First-principles data

| Compound | Case | Functional | Remark | Result |
|---|---|---|---|---|
| HF2⁻-mediated Zr–O bond scission in the ZrO2 model cluster Zr(OH)2F-OZr(OH)3 in water | 3 additional explicit water molecules, 1 M etchant, pathway in which the metal first binds the incoming group | ωB97M-V/C-PCM//B3LYP-D4 | this method missed its lab check; includes the metal's uptake of water; the metal may hold too few waters; forms with a further bridge, which can be much lower, were left out | ΔG of the product complex vs. separated reactants (25 °C) -204.9 kJ mol⁻¹ |
| (111)-oriented TiN with O on every N site of the next growth layer and H attached to one of every three such O atoms | surface Ti atom (bonded to 3 O, and to O of the adsorbate; 0.6 Å above the adsorbate-free surface's top heavy atom) beside reacted O3 (split into O (on Ti) and O2 (on Ti)), surface coverage 1.08 nm⁻² | RPBE ΔSCF on r2SCAN+rVV10 geometries | its lab check passed, but had no case like this; an idealized termination; other products may be lower | Ti 2p3/2 binding energy shift relative to the substrate peak 1.26 eV |
| AlH3(N(CH3)3) adsorbed on Rh(111) precovered with 6.0 Cl per nm² | 1.01 nm² cell | optB88-vdW//rev-vdW-DF2 | the same calculation in rev-vdW-DF2 missed its lab check on clean surfaces; an adsorbed state may be short-lived; it may split as it lands | binding energy to the surface (negative if bound) -3.50 eV; shift in adsorption energy vs. the clean surface (positive if weaker) 0.33 eV |
| 2H-MoS2 (P63/mmc) containing 2.3×10²¹ cm⁻³ substitutional Br_S defects (6.25% of S sites) | bulk layered crystal, periodic array of neutral dopants, at the undoped r2SCAN+rVV10 lattice, site symmetry 3m | r2SCAN+rVV10 | not checked against measurements | average distance from Br to its nearest neighbors 2.643 Å; Br off-center displacement 0.27 Å; mean NN distance dNN of the replaced atom (undoped host) 2.405 Å |